{"formula": "Ti5Sn3", "sg": "P63/mcm", "case": "Pb substituting for Sn, 1 in 12", "xc": "DFT-r2SCAN", "substitutional energy [eV]": 0.8}